1. a-InGaZnO (In:Ga:Zn = 4:2:3), metal with a share of the trapped electrons at interstitial H (charge -1; with two electrons trapped on metals): LAK ΔSCF on r2SCAN geometries (remark: not checked against measurements; a learned potential made the glass; some sites include a lasting rearrangement of the glass; most sites are probably less stable than at charge +1) Ga 2p XPS BE shift variability between sites where the probed atom is Ga (1 SD, n = 4) 0.23 eV
2. amorphous TiO2 with 4.1 OH per nm², MoCl5 adsorbed on a full inhibitor layer of 3-hexyne (bound by hexyne + H* → C6H11*; 2.7 per nm²), 1.46 nm² cell: r2SCAN+rVV10 (remark: not checked against measurements; one patch of a glass that a learned potential made) molecular adsorption energy (negative if bound) -0.99 eV
3. beta-Si3N4 (space group P63/m), vacancy of Si, charge -3, spin 1/2, about Cs symmetry, nucleus: Si with 4 N at 1.65 to 1.78 Å, part of the defect, 1.65 Å from the atom with the most spin: PBEsol on HSE06 geometries (remark: the isotropic part lacks core polarization) isotropic part of the ²⁹Si hyperfine tensor 22.1 MHz, anisotropic HF interaction constant b for ²⁹Si (defined by A∥ = a + 2b) -1.94 MHz
4. one ruthenium atom on free-standing graphene with a six-atom hole (one ring) whose 6 rim atoms each carry one fluorine atom: r2SCAN+rVV10 (remark: this method missed its lab check; the highest hop lies on one face, not in the crossing) energy at the penetration transition state, referenced to the free atom -0.38 eV, E_TS for penetration vs. bulk Ru 6.29 eV, relative energy of the pass-through transition state (zero: adatom on pristine sheet) 1.06 eV
5. bare TiN(100) surface, ordered monolayer of the thiol C6H6S (R-SH → RS* + ½ H2, R = phenyl), coverage 3.2 molecules nm⁻², 2 per surface cell: rev-vdW-DF2 (remark: this kind of calculation missed its lab check) monolayer thickness d between the uppermost atoms of the uncoated substrate and of the molecules, neglecting H 4.6 Å
6. Al(CH3)3Cl/Cu(111) adsorption system: optB88-vdW//rev-vdW-DF2 (remark: the same calculation in rev-vdW-DF2 missed its lab check) formation energy relative to Al(s), CH4(g), HCl(g) and H2(g) -0.06 eV
7. reaction cyclo[CH(SiH2)CHCHCHCH]* → cyclo[CH(SiH)CHCHCHCH]* + H* on Si-terminated TaSi2(10-12): r2SCAN+rVV10//rev-vdW-DF2 (remark: the same calculation in rev-vdW-DF2 missed its lab check) activation barrier relative to the adsorbed reactant 0.79 eV
8. free-standing wurtzite (P6_3mc) ZnO(0001) slab with 6 cation layers, 2×2 lateral supercell (A = 36 Å²), F⁻ anions added on the positive polar face and H⁺ cations on the negative one, 2 per face: LDA on r2SCAN+rVV10 geometries (remark: not checked against measurements) surface energy γ (mean of both faces, relative to the crystal and free HF at 0 K) 0.37 J/m^2, energy above the bulk hexagonal wurtzite phase (P63mc) plus free HF at 0 K 69.6 meV per cation
9. a-InGaZnO (In:Ga:Zn = 2:3:1), H atom (neighbours Ga at 1.61 Å (which has 3 O), In at 2.08 Å (5 O); nearest O at 2.65 and 2.67 Å) at an O vacancy holding one H (charge 0; as H on metal; the missing O was bonded to 2 In, 1 Ga and 1 Zn; nearest metals In at 1.9 Å, In at 2.0 Å, In at 2.6 Å, In at 2.8 Å and Ga at 3.4 Å): HSE06 on r2SCAN geometries (remark: a learned potential made the glass; this form is never the stable one in HSE06) s-projected atomic spin population (PAW sphere) 0.002 electrons
10. adatom of Au on free-standing monolayer MoS2 (2H) under 2% biaxial compression: r2SCAN+rVV10 + SOC (remark: such values missed their lab check) (+/0) donor level above the valence band 0.26 eV, (+/0) donor level below the conduction band 1.66 eV, (+1/0) charge transition level relative to the vacuum level -5.77 eV, (0/-) acceptor level above the valence band 1.78 eV, (0/-) acceptor level below the conduction band 0.14 eV, (0/-1) charge transition level relative to the vacuum level -4.25 eV
11. SiO2/Si0.5Ge0.5(001) strained to Si, O atom (bonded to 2 Si at 1.61 to 1.68 Å with an angle of 134°; 3.3 Å from the defect's centre; 0.8 Å into the amorphous SiO2 from the interface) at a Si dangling bond (backed by two Si and one Ge) (charge -1; 0.5 Å into the Si0.5Ge0.5 from the interface) in a stack: r2SCAN ΔSCF on HSE06 geometries (remark: atoms' shifts narrowly missed their lab check; one small model of the interface; the alloy is an ordered stand-in) O 1s binding energy shift relative to the average inside the defect-free amorphous SiO2 -1.68 eV
12. Co atom inserted into amorphous InGaZnO4, ensemble mean over amorphous models, lowest-energy site in each: DFT-r2SCAN (remark: not checked against measurements; a learned potential made the glass) (3+/2+) triple donor level above the valence band 0.63 eV
13. the gas-phase ion-pair formation e⁻ + IrCp(CO)(PF3) → IrCp(PF3)⁻ + CO⁺ + e⁻: PBE0-D3(BJ)//ωB97X-D3(BJ) (remark: not checked against measurements) minimum energy thermochemically required for the reaction at 0 K 15.45 eV
14. the reaction Si2H6* + Br* → SiH3SiH2* + HBr* on Si-terminated C49-TiSi2(021) (axes a < c < b): optB88-vdW//rev-vdW-DF2 (remark: the same calculation in rev-vdW-DF2 missed its lab check; probably too high; only an estimate, as no saddle converged) activation energy E_a (reference: reactants adsorbed separately) 0.72 eV
15. elementary step SiH2I2* + * → SiH2I* + I* on NbSi2(10-12) with Si termination: r2SCAN+rVV10//rev-vdW-DF2 (remark: the same calculation in rev-vdW-DF2 missed its lab check; it probably has a faster way to split) E_TS − E(gas-phase reactant) -1.60 eV
16. methyl-terminated OSG (SiCOH) with Me/Si ≈ 0.33 (Si30C10O55H30 cell), reaction Si-O + HF → Si-F + H-O of one molecule with one Si-O bond, typical-bond average, N = 3: r2SCAN on r2SCAN+rVV10 geometries (remark: the same calculation in r2SCAN+rVV10 missed its lab check on reaction energies; the glass is a bond-switching model) energy of reaction from the separated gas molecule and glass, negative when energetically favored 0.10 eV
17. self-trapped holes (a peroxide at charge +2) in amorphous Ga-Zn oxide (Ga:Zn = 1:5), on atoms within a few Å of an O site at the top of the valence band, originally bonded to Zn at 1.91 Å, Zn at 1.92 Å, Zn at 2.06 Å, Zn at 2.08 Å: DFT-HSE06 (remark: a learned potential made the glass; not checked against measurements, and a related check on crystals missed; a single hole may be bound too weakly; one site in one model; a lower form of another sort isn't counted) effective Hubbard correlation energy U of the defect -0.53 eV
18. B20 CoSi (space group P213), B on Si's site: RPBE (remark: not checked against measurements) minimum principal component of the elastic dipole tensor (positive = expansive) -8.8 eV, intermediate eigenvalue of the elastic dipole tensor (positive for lattice expansion) -5.2 eV, elastic dipole tensor, max. principal value (> 0 for expansion) -5.2 eV
19. the gas-phase dissociative ionization e⁻ + Sn(NH2)3 → Sn(NH2)2 + NH2⁺ + 2 e⁻: CCSD(T)//ωB97X-D3(BJ) (remark: not checked against measurements) minimum energy thermochemically required for the reaction at 0 K 12.33 eV
20. CH3CH2CH2CH adsorbed on Al/Ni-terminated NiAl(110): rev-vdW-DF2 net Bader charge of the adsorbate -0.89 e, ΔΦ upon adsorption (1 adsorbate per 0.94 nm²) -0.43 eV, upper end of the adsorbate's harmonic vibrational spectrum 3006 cm^-1
21. antipolar orthorhombic (Pbca) HfO2 with Ba on 3.12% of the cation sites and compensating vacancies on 1.56% of the O sites, clamped to the polar phase's (111) plane at +2% biaxial strain, in its own lowest orientation, one quasi-random Hf31BaO63 cell: r2SCAN+rVV10 (remark: not checked against measurements) energy referenced to the polar Pca21 film -7.7 meV per formula unit
22. the reaction CHCCHCC* → CCCHCC* + H* on Al/Rh-terminated RhAl(110): rev-vdW-DF2 (remark: not checked against measurements) reaction energy at infinite separation of the adsorbed species 0.28 eV
23. rutile TiO2 with 1 Be for Ti and 2 F for O in 8 formula units, lowest arrangement found, stress-free, space group Cm, the ideal rutile cell's axes a ≤ b: DFT-PBEsol (remark: the same calculation in PBEsol on the r2SCAN+rVV10 structure missed its lab check) optical dielectric constant ε_opt (E ∥ a) 5.92, ε_∞ (E ∥ b) 5.84, clamped-ion dielectric constant in the c direction 7.18
24. a shorted capacitor of wurtzite GaN (0001) between Pd(111) electrodes, 8 cation planes thick, fcc Pd strained to fit the film, abrupt single-domain model: RPBE on r2SCAN+rVV10 geometries (remark: the same calculation in r2SCAN+rVV10 missed its lab check; includes any change in the interface's bonding) n-type Schottky barrier for P away from the electrode relative to P toward it 0.22 eV
25. amorphous ternary oxide containing gallium and zinc in a mole ratio of 5 to 1, O atom (bonded to 4 Ga at 1.97 to 2.15 Å), quenched, defect-free, sample ID 1: DFT-r2SCAN (remark: such values missed their lab check; a learned potential made the glass) NQCC C_Q for ¹⁷O -1.03 MHz, electric field gradient asymmetry parameter 0.36
26. freestanding (001)-oriented nonpolar Pbcn ZrO2 thin film with a thickness of 8 cation layers, indexing cell: 5.0 × 5.6 × 5.2 Å, adsorbates: none: r2SCAN+rVV10 (remark: not checked against measurements; the Pbcn crystal isn't quite a minimum; the film left that phase as it relaxed, and what it became depends on the search) avg. cation Bader charge, cation layer no. 1 from surface, avg. of both faces 2.58 e, avg. cation Bader charge, cation layer no. 2 from surface, avg. of both faces 2.66 e, avg. cation Bader charge, cation layer no. 3 from surface, avg. of both faces 2.67 e, avg. cation Bader charge, cation layer no. 4 from surface, avg. of both faces 2.67 e
27. the gas-phase dissociative electron attachment e⁻ + GaEt2Cl → GaEt2 + Cl⁻: ωB97M-V//ωB97X-D3(BJ) (remark: not checked against measurements) minimum energy thermochemically required for the reaction at 0 K 1.15 eV
28. near-interface oxygen vacancy in a-SiO2/a-InGaZnO4, d = 3.2 Å from interface 1 into a-SiO2, local coordination 2 × Si: DFT-HSE06 (remark: one site in one model; a metastable level; this method missed its lab check; includes rebonding) E − E_V of amorphous InGaZnO4 for the vertical +1 → 0 transition 2.96 eV, reorganisation energy released in charge state 0 after vertical charge transition from +1 1.90 eV, E − E_V of amorphous InGaZnO4 for the vertical 0 → +1 transition -0.01 eV, reorganisation energy released in charge state +1 after vertical charge transition from 0 1.07 eV, ΔQ (+1/0) 3.6 amu^½ Å
29. (111)-oriented CoSi2 with a bare surface ending in the atomic planes Si, Co, Si, surface Si atom (bonded to 3 Co and 3 Si, and to Cl of the adsorbate; level with the adsorbate-free surface's top heavy atom) beside reacted SiH2Cl2 (split into ClH2Si (on Co and Si) and Cl (on Co and Si)), surface coverage 0.91 nm⁻²: r2SCAN+rVV10 (remark: other products may be lower) smallest bond length d(Si–Co) 2.21 Å, longest Si–Co bond length 2.32 Å, lower end of the Si–Si bond-length range 2.59 Å, upper end of the Si–Si bond-length range 2.61 Å, substrate–adsorbate bond distance d(Si–Cl) 2.18 Å
30. an adatom of Sn on free-standing monolayer 2H-MoTe2: DFT-HSE06 (remark: such sites, shapes and spins missed their lab check) net spin magnetic moment (q = +2) 0.0 μ_B, distance from Sn to the nearest Te atom, charge state q = +2 2.90 Å, Sn atom height h relative to the outer atomic plane of the sheet at charge +2 1.91 Å, atomic charge of Sn by Bader partitioning, total charge +2 0.84 e, net spin magnetic moment (q = +1) 1 μ_B, distance from Sn to the nearest Te atom, charge state q = +1 2.97 Å
31. gas-phase reaction SnH2I2 → SnH2I + I: CCSD(T)//PBE0-D3(BJ) reaction enthalpy for bond cleavage at 298 K 258.3 kJ/mol
32. orthorhombic CaSi (space group No. 63), V_Ca-V_Si divacancy: PBEsol + transition-state theory with r2SCAN vibrations (remark: the same calculation in r2SCAN missed its lab check on diffusion in compounds) log10 of the defect diffusion coefficient along the c axis in cm²/s at 300 °C -11.2